DFT results

According to r2SCAN meta-GGA, tetragonal LaLuCu$_2$O$_2$S$_2$ (#99) has a minimum optical phonon frequency ω$_{min}$ at the Γ point (imaginary modes negative) of 45.87 cm⁻¹. According to Stillinger-Weber (force field), Hg3ZnTe4 (Pm) (-1.2% uniaxial strain along [100]) has a minimum optical phonon frequency ω$_{min}$ at the Γ point (imaginary modes negative) of 39.08 cm⁻¹. According to GFN1-xTB (tight binding), orthorhombic Si$_2$CN$_4$ (#41) (+2.4% [100] uniaxial strain, lateral dimensions fixed) has a minimum optical phonon frequency ω$_{min}$ at the Γ point (imaginary modes negative) of 134.8 cm⁻¹. According to PET-OMat-S (machine-learned potential), tetragonal MgLaPd$_2$Al (#119) has a minimum optical phonon frequency ω$_{min}$ at the Γ point (imaginary modes negative) of 76.03 cm⁻¹. According to MACE-MPA-0 (machine-learned potential), cubic RuPdGa$_2$ (#225) has a minimum optical phonon frequency ω$_{min}$ at the Γ point (imaginary modes negative) of 133.8 cm⁻¹. According to HISS, tetragonal Sr$_2$BaAl (#99) has a minimum optical phonon frequency ω$_{min}$ at the Γ point (imaginary modes negative) of 51.31 cm⁻¹. At the HSE06 hybrid DFT level, hexagonal Ca$_2$AuCuP$_2$ (#187) shows a minimum optical phonon frequency ω$_{min}$ at the Γ point (imaginary modes negative) of 77.78 cm⁻¹. At the PET-OMat-S (machine-learned potential) level, monoclinic Sc$_2$Te$_2$Se (#9) (sheared by +1.5% between the [010] and [001] axes) shows a minimum optical phonon frequency ω$_{min}$ at the Γ point (imaginary modes negative) of 54.66 cm⁻¹.